Mo3C2 in R-3c, no. 167 was studied in DFT-r2SCAN, where its net moment equals 0.00 μB/atom.
Hf2TiN4 in R-3m, no. 166 was studied in DFT-r2SCAN, where its volume equals 11.4 Å³/atom.
Within r2SCAN+U, Ca3Cu4O7 in Cmmm is found to have a density of 4.91 g/cm³ and an energy above competing phases of 25 meV/atom.
Within r2SCAN+rVV10, Cu4(SO4)Se in P-1 is found to have a net moment of 0.01 μB/atom.
FeB3 in Pmn2_1, no. 31 was studied in DFT-r2SCAN, where its largest atomic moment equals 0.76 μB, its magnetisation equals 0.00 T, its size of the spin polarisation at Fermi level equals 0.00 % and its lead of parallel spins over the best other order equals -17.9 meV per magnetic atom.
Within r2SCAN+rVV10, SiTeO5 in C2, no. 5 is found to have a volume of 12.7 Å³/atom.
Within SCAN, triberyllium diphosphide (Be3P2) in P-42_1m, no. 113 is found to have a volume of 12.7 Å³/atom.
Within DFT-r2SCAN, Ca2NbMoO6 in P2_1/c, no. 14 is found to have a volume of 12.1 Å³/atom.
Within DFT-r2SCAN, Cr7Ge in P4/nmm, no. 129 is found to have an energy of formation of 0.01 eV/atom.
Within DFT-r2SCAN, the (0001) facet of Hf2TiNi9 in R-3m, no. 166 (spin-restricted) is found to have a work function of 4.49 eV.
Within r2SCAN+rVV10, TiBi2 in I4/mcm, no. 140 is found to have a volume of 24.0 Å³/atom.
Within DFT-r2SCAN, SrCu4As2 in R-3m, no. 166 is found to have an energy of formation of -0.41 eV/atom.
The (111) facet of MoMnC in P2/m, no. 10 was studied in DFT-r2SCAN, where its work function equals 4.71 eV.
Within DFT-r2SCAN, the (211) facet of V6ZnIn in P4/mmm, no. 123 is found to have a work function of 3.86 eV.
Ba2SrWO6 in Fm-3m, no. 225 was studied in DFT-HSE06, where its calculated band gap equals 4.24 eV.
Within r2SCAN+rVV10, MgAuInSe2 in P2_1/m, no. 11 is found to have a net moment of 0.00 μB/atom.
Within DFT-r2SCAN, InTi3N5 in Cmcm is found to have a volume of 10.5 Å³/atom.
MoMnCo2 in F-43m was studied in DFT-r2SCAN, where its density equals 8.83 g/cm³, its energy above competing phases equals 265 meV/atom, its cohesive energy equals 4.43 eV/atom and its states at Fermi level equals 0.72 per eV per atom.
Within DFT-HSE06, GeSiH2 in P-3m1, no. 164 is found to have an energy of formation of 0.06 eV/atom.
Within r2SCAN+U, LaCoInO5 in Pbam, no. 55 is found to have a calculated band gap of 2.10 eV.
NiFeHTeO6 in P2_1, no. 4 was studied in r2SCAN+U, where its density equals 5.70 g/cm³ and its energy above competing phases equals 14 meV/atom.
diindium trioxide (In2O3) in P4_2/nmc, no. 137 was studied in DFT-r2SCAN, where its energy of formation equals -1.68 eV/atom. As measured, In2O3 (Ia-3) has a formation enthalpy of -925.27 kJ/mol (298 K).
Li7MgMn6S7Br7 in P3, no. 143 was studied in r2SCAN+U+rVV10, where its net moment equals 0.00 μB/atom.
Within DFT-r2SCAN, AlHfVO6 in P2_1/m, no. 11 is found to have a net moment of 0.00 μB/atom.